Simulation summary

transition-state theory on r2SCAN+rVV10 run on amorphous SiO2 film surface with an areal OH density of 4.1/nm², reaction O-[C4H12NSi]* + HfCp2Cl2 → O-Hf(C5H5)2Cl* + [C4H12NSi]Cl (HfCp2Cl2 = dichlorobis(cyclopentadienyl)hafnium) at a full inhibitor layer of bis(dimethylamino)dimethylsilane (bound by SiMe2(NMe2)2 + H* → SiC4H12N* + C2H7N; 2.1 per nm²), in-plane cell area 1.45 nm², pressure of the gas 10 Pa (remark: not checked against measurements; a higher saddle may lie on the way; one patch of a glass that a learned potential made; the slab has a lower form; with estimated vibrations) finished: log10 of the site-normalised net rate (s⁻¹) at 150 °C, parallel reactions not considered = -31.7, log10 of the site-normalised net rate (s⁻¹) at 250 °C, parallel reactions not considered = -26.2, log10 of the site-normalised net rate (s⁻¹) at 350 °C, parallel reactions not considered = -22.5
transition-state theory on optB88-vdW//r2SCAN+rVV10 run on amorphous HfO2 film surface with an areal OH density of 6.7/nm², reaction O-H* + MoO2Cl2 → O-MoO2Cl* + HCl at a full inhibitor layer of aniline (bound by aniline + OH* → C6H6N* + H2O; 4.2 per nm²), less one molecule per cell,, in-plane cell area 1.19 nm², pressure of the gas 10 Pa (remark: not checked against measurements; a higher saddle may lie on the way; one patch of a glass that a learned potential made; with estimated vibrations) finished: log10 of the site-normalised net rate (s⁻¹) at 250 °C, parallel reactions not considered = -0.1, log10 of the site-normalised net rate (s⁻¹) at 400 °C, parallel reactions not considered = -0.3, log10 of the site-normalised net rate (s⁻¹) at 550 °C, parallel reactions not considered = -0.5
transition-state theory on optB88-vdW//r2SCAN+rVV10 run on bare Cu(111) surface, reaction HfCp(NMe2)3 → C11H22HfN3* + H* (by C-H scission; HfCp(NMe2)3 = (cyclopentadienyl)tris(dimethylamido)hafnium) at a full inhibitor layer of hexafluoroacetylacetone (enol) (bound by Hhfac → C5HO2F6* + ½ H2; 2.7 per nm²), in-plane cell area 1.48 nm², pressure of the gas 10 Pa (remark: not checked against measurements; a product has no bond to the surface, and might desorb; an unconfirmed saddle; assumes that the H is carried off; the inhibitors move aside, over an unknown barrier; with estimated vibrations) finished: log10 of the site-normalised net rate (s⁻¹) at 150 °C, parallel reactions not considered = -7.6, log10 of the site-normalised net rate (s⁻¹) at 250 °C, parallel reactions not considered = -6.7, log10 of the site-normalised net rate (s⁻¹) at 350 °C, parallel reactions not considered = -6.0
transition-state theory on ωB97M-V//r2SCAN+rVV10 run on amorphous Al2O3 film surface with an areal OH density of 7.2/nm², reaction O-H* + MoCp2H2 → O-MoH2(C5H5)* + CpH (MoCp2H2 = bis(cyclopentadienyl)dihydridomolybdenum) at a full inhibitor layer of (dimethylamino)trimethylsilane (bound by SiMe3(NMe2) + H* → SiC3H9* + C2H7N; 2.7 per nm²), less one molecule per cell,, in-plane cell area 1.11 nm², pressure of the gas 10 Pa (remark: not checked against measurements; one patch of a glass that a learned potential made; the slab has a lower form; with estimated vibrations) finished: log10 of the site-normalised net rate (s⁻¹) at 150 °C, parallel reactions not considered = -20.1, log10 of the site-normalised net rate (s⁻¹) at 250 °C, parallel reactions not considered = -16.4, log10 of the site-normalised net rate (s⁻¹) at 350 °C, parallel reactions not considered = -13.9
transition-state theory on HSE06-D3(BJ)//r2SCAN+rVV10 run on β-Si3N4(0001) surface terminated with 6.0 OH nm⁻² and 6.0 NH nm⁻², reaction O-H* + Ru(cymene)(chd) → O-Ru(cymene)(chd·H)* (Ru(cymene)(chd) = (1,3-cyclohexadiene)(p-cymene)ruthenium), in-plane cell area 1.50 nm², pressure of the gas 10 Pa (remark: r2SCAN+rVV10 missed its lab check on sticking probabilities; a lower path may exist; the product can fall back, so it assumes a further step that takes 1 s; the slab has a lower form) finished: log10 of the site-normalised net rate (s⁻¹) at 150 °C, parallel reactions not considered = -14.0, log10 of the site-normalised net rate (s⁻¹) at 250 °C, parallel reactions not considered = -14.5, log10 of the site-normalised net rate (s⁻¹) at 350 °C, parallel reactions not considered = -14.8, log10 of the site-normalised net rate (s⁻¹) at 450 °C, parallel reactions not considered = -15.0
transition-state theory on rev-vdW-DF2//r2SCAN+rVV10 run on bare W(110) surface, reaction [S]* + HfCp2Me2 → Me* + [S]Hf(C5H5)2Me* (HfCp2Me2 = bis(cyclopentadienyl)dimethylhafnium) at a full inhibitor layer of butanethiol (bound by BuSH → C4H9* + S* + ½ H2; 2.7 per nm²), in-plane cell area 1.48 nm², pressure of the gas 10 Pa (remark: not checked against measurements; from a constrained structure, not a true saddle; the product can fall back, so it assumes a further step that takes 1 s; the separated products may be too high; with estimated vibrations) finished: log10 of the site-normalised net rate (s⁻¹) at 150 °C, parallel reactions not considered = -23.3, log10 of the site-normalised net rate (s⁻¹) at 250 °C, parallel reactions not considered = -22.1, log10 of the site-normalised net rate (s⁻¹) at 350 °C, parallel reactions not considered = -21.3
transition-state theory on r2SCAN+rVV10 run on bare Ru(0001) surface, reaction Hf(NMe2)4 → C8H23HfN4* + H* (by C-H scission; Hf(NMe2)4 = tetrakis(dimethylamido)hafnium) at a full inhibitor layer of thiophene (bound by thiophene → C4H4S*; 2.5 per nm²), in-plane cell area 1.57 nm², pressure of the gas 10 Pa (remark: not checked against measurements; assumes that the H is carried off; with estimated vibrations) finished: log10 of the site-normalised net rate (s⁻¹) at 150 °C, parallel reactions not considered = 1.4, log10 of the site-normalised net rate (s⁻¹) at 250 °C, parallel reactions not considered = -0.2, log10 of the site-normalised net rate (s⁻¹) at 350 °C, parallel reactions not considered = -1.2
transition-state theory on optB88-vdW//r2SCAN+rVV10 run on clean TiN(100) surface, reaction Ru(EtCp)2 → C14H17Ru* + H* (by C-H scission, on the surface's metal atoms; Ru(EtCp)2 = bis(ethylcyclopentadienyl)ruthenium) at a full inhibitor layer of isopropanol (bound by iPrOH → C3H7O* + ½ H2; 5.0 per nm²), less one molecule per cell,, in-plane cell area 1.78 nm², pressure of the gas 10 Pa (remark: not checked against measurements; assumes that the H is carried off; with estimated vibrations) finished: log10 of the site-normalised net rate (s⁻¹) at 150 °C, parallel reactions not considered = -14.9, log10 of the site-normalised net rate (s⁻¹) at 250 °C, parallel reactions not considered = -12.2, log10 of the site-normalised net rate (s⁻¹) at 350 °C, parallel reactions not considered = -10.4
transition-state theory on rev-vdW-DF2//r2SCAN+rVV10 run on m-ZrO2(-111) hydroxylated with 4.5 bridging OH nm⁻², reaction O-H* + MoO2Cl2 → O-MoO2Cl* + HCl at a full inhibitor layer of acetic acid (bound by AcOH + OH* → C2H3O2* + H2O; 4.5 per nm²), less one molecule per cell,, in-plane cell area 1.33 nm², pressure of the gas 10 Pa (remark: not checked against measurements; with estimated vibrations) finished: log10 of the site-normalised net rate (s⁻¹) at 250 °C, parallel reactions not considered = 1.1, log10 of the site-normalised net rate (s⁻¹) at 400 °C, parallel reactions not considered = 1.6, log10 of the site-normalised net rate (s⁻¹) at 550 °C, parallel reactions not considered = 1.0